crystal	space group	functional	α_V/3 at 300 K [ppm/°C]	average linear thermal expansion coefficient between 300 and 1000 K [ppm/°C]	full-QHA average linear expansion coefficient α at 300 K [ppm/°C]	Gruneisen constant at 300 K	thermal pressure coefficient at 300 K [MPa/K]	zero-point lattice expansion ΔV/V [% of volume]
tetragonal MgGeAs2	I-42d, tetragonal	r2SCAN	5.6	6.2	5.7	0.63	0.97	0.42
rhombohedral Al2Hf5C3	R-3m, rhombohedral	r2SCAN	6.7	7.5	6.9	1.42	3.1	0.44